At the RPBE//r²SCAN+rVV10 level, the etch step (*Si)(*SiH)SiF2 + H2O(g) → (*Si)SiF2(OH) + *SiH2 (H2O breaking the Si-Si chain bond; once the site has reacted with 1 HF) on Si(110) with one H on each top Si atom (1.25 nm² supercell) (remark: r2SCAN+rVV10 missed its lab check on barriers) shows a barrier height measured from the adsorbed state of 1.49 eV, an apparent activation barrier relative to the separated reactants of 1.51 eV and a reverse activation barrier, E_a,rev of 1.03 eV.